Simulation summary

PET-OMAD-S (machine-learned potential) predicts that SrH2 (space group Fm-3m) has a ν_VRH of 0.245, a longitudinal sound velocity vl (polycrystalline) of 4.646 km s⁻¹, a transverse sound velocity vt of the polycrystalline aggregate of 2.701 km s⁻¹ and a θD from elastic constants of 353.1 K.
PBEsol predicts that CsIF6 (space group R-3) (remark: doubtful: two programs disagree under PBEsol) has a ν_VRH of 0.240 and a longitudinal sound velocity vl (polycrystalline) of 2.020 km s⁻¹.
PBEsol gives HfNb2Mo (space group Immm) a ν_VRH of 0.352, a longitudinal sound velocity vl (polycrystalline) of 4.827 km s⁻¹, a transverse sound velocity vt of the polycrystalline aggregate of 2.306 km s⁻¹ and a θD from elastic constants of 296.2 K.
PBEsol gives SrYPtGa (space group Amm2) a ν_VRH of 0.324, a longitudinal sound velocity vl (polycrystalline) of 3.368 km s⁻¹, a transverse sound velocity vt of the polycrystalline aggregate of 1.720 km s⁻¹ and a θD from elastic constants of 195.7 K.
LDA gives La3CAs (space group Pm-3m) a ν_VRH of 0.276, a longitudinal sound velocity vl (polycrystalline) of 4.303 km s⁻¹, a transverse sound velocity vt of the polycrystalline aggregate of 2.392 km s⁻¹ and a θD from elastic constants of 269.7 K.
PBEsol gives VMoIrAu (space group Pmmm) a ν_VRH of 0.275, a longitudinal sound velocity vl (polycrystalline) of 5.537 km s⁻¹, a transverse sound velocity vt of the polycrystalline aggregate of 3.085 km s⁻¹ and a θD from elastic constants of 419.1 K.
PBEsol predicts that LaCrO4 (space group I4_1/a) has a ν_VRH of 0.356, a longitudinal sound velocity vl (polycrystalline) of 5.987 km s⁻¹, a transverse sound velocity vt of the polycrystalline aggregate of 2.831 km s⁻¹ and a θD from elastic constants of 402.6 K.
PBE0-1/3+SOC gives Cd3Te2Cl2 (space group I2_13) a ν_VRH of 0.313, a longitudinal sound velocity vl (polycrystalline) of 2.281 km s⁻¹, a transverse sound velocity vt of the polycrystalline aggregate of 1.190 km s⁻¹ and a θD from elastic constants of 126.6 K.